Tm2O3 (space group C2/m)
functional: r2SCAN shifted to the HSE06 gap
index of refraction at 9° to the a-axis for a wavelength of 589 nm: 1.94
n (λ = 589 nm, E nearly ⊥ ab): 1.98
n_b(589 nm): 1.98
measured: refractive index 2.015 (B-type, at 589 nm, only one index listed)

RhP3O9 (space group Cc)
functional: r2SCAN shifted to the HSE06 gap
index of refraction at 51° to the a-axis for a wavelength of 589 nm: 1.74
n_b(589 nm): 1.75
n(589 nm) at 15° from c: 1.80

RbAtF2 (space group R-3m)
functional: r2SCAN shifted to the HSE06 gap with spin–orbit coupling
refractive index at 589 nm (E ⊥ c): 1.63
c-axis refractive index at 589 nm: 1.74

C14H26Mo2N3NaO17 (space group P1)
functional: r2SCAN+U+rVV10 shifted to the HSE06 gap
index of refraction at 33° to the a-axis for a wavelength of 589 nm: 1.73
index of refraction at 47° to the b-axis for a wavelength of 589 nm: 1.79
n(589 nm) at 19° from c: 1.87

Li5FeSi2O8 (space group C2)
functional: r2SCAN+U shifted to the HSE06 gap
n(589 nm) at 34° from c: 1.67
index of refraction at 34° to the a-axis for a wavelength of 589 nm: 1.69
n_b(589 nm): 1.71

Tm3CuSiS7 (space group P63)
functional: r2SCAN shifted to the HSE06 gap
refractive index at 589 nm (E ⊥ c): 2.73
c-axis refractive index at 589 nm: 2.65

LaYTi2O6 (space group Pmc2_1)
functional: r2SCAN+U shifted to the HSE06 gap
refractive index along the a axis at 589 nm: 2.34
n_b(589 nm): 2.57
c-axis refractive index at 589 nm: 2.62

LaNiN3 (space group C2/m)
functional: r2SCAN shifted to the HSE06 gap
n (λ = 589 nm, E nearly ⊥ bc): 2.96
n_b(589 nm): 3.14
n(589 nm) at 7° from c: 5.05

ScInS2 (space group R3m)
functional: r2SCAN shifted to the HSE06 gap
refractive index at 589 nm (E ⊥ c): 3.73
c-axis refractive index at 589 nm: 3.80

AcCrUO6 (space group P-31c)
functional: r2SCAN+U shifted to the HSE06 gap
refractive index at 589 nm (E ⊥ c): 2.14
c-axis refractive index at 589 nm: 2.01

ScNpTiO6 (space group P4_2nm)
functional: r2SCAN shifted to the HSE06 gap
refractive index at 589 nm (E ⊥ c): 2.20
c-axis refractive index at 589 nm: 2.37

K2MgNp3O12 (space group C2/m)
functional: r2SCAN shifted to the HSE06 gap
index of refraction at 12° to the a-axis for a wavelength of 589 nm: 1.93
n(589 nm) at 43° from c: 2.06
n_b(589 nm): 2.06

Sc2Se3 (space group Fddd)
functional: r2SCAN shifted to the HSE06 gap
refractive index along the a axis at 589 nm: 3.36
n_b(589 nm): 3.30
c-axis refractive index at 589 nm: 3.30

ZnMo2O4 (space group P1)
functional: r2SCAN+U shifted to the HSE06 gap
n(589 nm) at 20° from c: 2.36
index of refraction at 53° to the a-axis for a wavelength of 589 nm: 2.37
index of refraction at 34° to the b-axis for a wavelength of 589 nm: 2.39

Cs2LiInAs2 (space group Ibam)
functional: r2SCAN+rVV10 shifted to the HSE06 gap
refractive index along the a axis at 589 nm: 3.24
n_b(589 nm): 2.99
c-axis refractive index at 589 nm: 3.43

CsGdZnTeSe2 (space group Cmcm)
functional: r2SCAN+rVV10 shifted to the HSE06 gap
refractive index along the a axis at 589 nm: 2.55
n_b(589 nm): 2.36
c-axis refractive index at 589 nm: 2.56